Calculated properties

ZnF2 (110), ligand transfer F* + SiCl2(CH3)2 → Cl* + SiFCl(CH3)2, which hands Cl to a top Zn atom (originally bonded to 5 F), cell area 1.65 nm² | HSE06-D3(BJ)//r²SCAN+rVV10 (remark: r2SCAN+rVV10 missed its lab check on barriers; a more strongly bound state lies off this path) | overall activation energy with desorption included, taken as the largest climb from any state to a later one: 0.87 eV
diffusion of the pair of substitutional C and a vacancy on Si sites along the (112)[1-10] symmetric tilt grain boundary in C11b WSi2 | PBEsol (remark: not checked against measurements) | ΔE_seg (reference: same defect in bulk WSi2, negative = segregation favored): -3.69 eV